PdPtGe$_2$ (space group P2$_1$/m, no. 11) | DFT-r2SCAN | rigidity modulus 60 GPa | elastic modulus (E) 158 GPa
melilite-type distrontium magnesium disilicate | DFT-r2SCAN | rigidity modulus 48 GPa | elastic modulus (E) 123 GPa
ScAg3Zn8 (space group P3m1) | DFT-r2SCAN | rigidity modulus 35 GPa | elastic modulus (E) 94 GPa
Ni3PdSi4 (space group P21/m) | DFT-r2SCAN | rigidity modulus 81 GPa | elastic modulus (E) 211 GPa
L12 AgAu$_3$ | r2SCAN+rVV10 | rigidity modulus 27 GPa | elastic modulus (E) 75 GPa
Li3Mn3Ti2O10 (space group C2/m) | r2SCAN+U | rigidity modulus 53 GPa | elastic modulus (E) 132 GPa
LuMoO4 (space group P2/c) | DFT-r2SCAN | rigidity modulus 74 GPa | elastic modulus (E) 195 GPa
K$_2$In$_2$Te$_3$ (space group C2/m, no. 12) | r2SCAN+rVV10 | rigidity modulus 12 GPa | elastic modulus (E) 30 GPa
Ho5Rh2O12 (space group C2/m) | DFT-r2SCAN | rigidity modulus 74 GPa | elastic modulus (E) 194 GPa
Hf$_3$Ru$_3$SiP$_2$ (space group P$\bar{6}$2m, no. 189) | DFT-r2SCAN | rigidity modulus 115 GPa | elastic modulus (E) 295 GPa
Sr$_4$TiN$_4$ (space group P$\bar{1}$, no. 2) | DFT-r2SCAN | rigidity modulus 35 GPa | elastic modulus (E) 91 GPa
CaYO(BO3) (space group Pnma) | r2SCAN+rVV10 | rigidity modulus 50 GPa | elastic modulus (E) 130 GPa
CuNbO3 (space group C2/m) | DFT-PBEsol | rigidity modulus 21 GPa | elastic modulus (E) 55 GPa
Ba$_3$OsN$_3$ (space group P6$_3$/m, no. 176) | DFT-r2SCAN | rigidity modulus 29 GPa | elastic modulus (E) 74 GPa
Sr2PtAs2 (space group Cmc21) | DFT-r2SCAN | rigidity modulus 27 GPa | elastic modulus (E) 71 GPa
TaPd$_2$ (space group Immm, no. 71) | DFT-r2SCAN | rigidity modulus 78 GPa | elastic modulus (E) 209 GPa
RbDyMgSe$_3$ (space group Cmcm, no. 63) | DFT-r2SCAN | rigidity modulus 14 GPa | elastic modulus (E) 35 GPa
TaMo$_5$ (space group C2/m, no. 12) | DFT-PBEsol | rigidity modulus 120 GPa | elastic modulus (E) 315 GPa
Y2GaSn (space group Amm2) | r2SCAN+rVV10 | rigidity modulus 50 GPa | elastic modulus (E) 123 GPa
ScAsTe (space group P4/nmm, no. 129) | r2SCAN+rVV10 | rigidity modulus 41 GPa | elastic modulus (E) 105 GPa
RbYP$_2$O$_7$ (space group P2$_1$/c, no. 14) | DFT-r2SCAN | rigidity modulus 24 GPa | elastic modulus (E) 59 GPa
γ-Au$_5$Zn$_8$ | DFT-r2SCAN | rigidity modulus 48 GPa | elastic modulus (E) 129 GPa
diplatinum silicide (space group I4/mmm, no. 139) | DFT-r2SCAN | rigidity modulus 75 GPa | elastic modulus (E) 203 GPa
Y3InSe6 (space group Cmc21) | r2SCAN+rVV10 | rigidity modulus 28 GPa | elastic modulus (E) 72 GPa
Na$_2$Mo$_3$Te$_3$O$_{16}$ (space group C2, no. 5) | r2SCAN+rVV10 | rigidity modulus 25 GPa | elastic modulus (E) 64 GPa
MnFe6Ga6 (space group R-3m) | DFT-r2SCAN | rigidity modulus 33 GPa | elastic modulus (E) 90 GPa
Mn$_4$RuSi$_3$ (space group P$\bar{3}$1m, no. 162) | DFT-r2SCAN | rigidity modulus 84 GPa | elastic modulus (E) 214 GPa
GdScO$_2$ (space group R$\bar{3}$m, no. 166) | DFT-r2SCAN | rigidity modulus 57 GPa | elastic modulus (E) 147 GPa
hexavanadium tridecaoxide (space group C2/m, no. 12) | DFT-r2SCAN | rigidity modulus 74 GPa | elastic modulus (E) 197 GPa
Cu$_3$AsS$_4$ (space group I$\bar{4}$2m, no. 121) | DFT-r2SCAN | rigidity modulus 36 GPa | elastic modulus (E) 93 GPa [lab value: Cu3AsS4 (phase not stated): shear modulus = 47.5 GPa (298 K, ultrasound), Young's modulus = 132 GPa (298 K)]
Ga4SnBi2Te (space group I-42m) | r2SCAN+rVV10 | rigidity modulus 26 GPa | elastic modulus (E) 65 GPa
Zr$_3$Si$_2$ (space group P4/mbm, no. 127) | DFT-r2SCAN | rigidity modulus 95 GPa | elastic modulus (E) 231 GPa